According to HSE06, a defect pair of an Al vacancy defect and an O vacancy defect in theta-alumina [C2/m] (charge +2, spin 3/2, on the Al site with 4 O at a mean 1.77 Å and the O site with 3 Al at a mean 1.83 Å, about Cs symmetry, nucleus: Al with 6 O at 1.85 to 1.93 Å, part of the defect, 3.52 Å from the atom with the most spin) (remark: the ground state is unsure) has a ²⁷Al nuclear quadrupole coupling constant (NQCC) of -6.75 MHz, a η_EFG of 0.45, a spin density integrated over the atom's Voronoi cell of -0.020 electrons, a Ns↑ − Ns↓ in the atom's PAW sphere of -0.007 electrons, a p-projected spin magnetization within the atom's PAW sphere of -0.011 electrons and a d contribution to the site's PAW-sphere spin magnetisation of -0.003 electrons.
According to DD-PBE0 on HSE06 geometries, a defect pair of an Al vacancy defect and a N vacancy defect in aluminum nitride (AlN) (charge +3, spin 3/2, about Cs symmetry, nucleus: Al with 4 N at 1.87 to 1.89 Å, 1.89 Å from the atom with the most spin, mean of 2 alike, the lower in isotropic coupling's size of 2 such) (remark: a state with opposed spins is lower; the ground state is unsure) has a ²⁷Al nuclear quadrupole coupling constant (NQCC) of 3.24 MHz and a spin density integrated over the atom's Voronoi cell of 0.001 electrons.